Benchmark for Sr3(AsO4)2 (R-3m)

Formation energy: calculated: HSE -2.365 eV/atom; the RPA on formation and cohesion (on r²SCAN's orbitals) -2.61 eV/atom; GGA-PBEsol -2.369 eV/atom; r²SCAN+D3(BJ)-ATM -2.565 eV/atom; r²SCAN -2.519 eV/atom; r²SCAN+rVV10 -2.584 eV/atom; GGA-PBE -2.272 eV/atom; rev-vdW-DF2 -2.465 eV/atom; SevenNet-0 (machine-learned potential) -2.313 eV/atom | expt.: -3317.1 kJ/mol, or -2.6446 eV/atom (formation enthalpy, 298 K); -800.7 kcal/mol, or -2.671 eV/atom (formation enthalpy, single crystal, 298 K)